formula	system	functional	remark	energy relative to the polar phase [meV per 5-atom cell]
α-In2Se3-type monolayer Al2S2Se (S-Al-Se-Al-S, bottom to top)	in a form that is polar, but stacked as AbBaC, on its own relaxed lattice	DFT (LDA)	not checked against measurements	-9.35
α-In2Se3-type monolayer Al2Se2Te (Se-Al-Se-Al-Te, bottom to top)	the polar form is the one with its fourfold metal below, in a form that is polar, but stacked as AbBaC, on its own relaxed lattice	DFT (LDA)	not checked against measurements; the gap closes away from the polar form, so it's sensitive to the k-mesh	10.59
single-layer Al2Se3 with an α-In2Se3-type structure	in a form with sixfold metals and the middle anion off-centre, on the polar form's lattice	DFT (LDA)	not checked against measurements	29.33
α-In2Se3-type monolayer In2S2Se (S-In-S-In-Se, bottom to top)	the polar form is the one with its fourfold metal below, in a form with sixfold metals and the middle anion off-centre, on the polar form's lattice	r2SCAN+rVV10	not checked against measurements	13.44
single-layer Ga2O3 with an α-In2Se3-type structure	in a form with sixfold metals and the middle anion off-centre, on the polar form's lattice	r2SCAN+rVV10	not checked against measurements	77.40
monolayer AlGaSe2Te in the α-In2Se3 structure (bottom to top: Se-Al-Te-Ga-Se)	the polar form is the one with its fourfold metal below, in a form with the polarity reversed, on its own relaxed lattice	r2SCAN+rVV10	not checked against measurements; rough, as the gap is nearly or fully closed; the gap closes away from the polar form, so it's sensitive to the k-mesh; the polar form is unstable	-356.33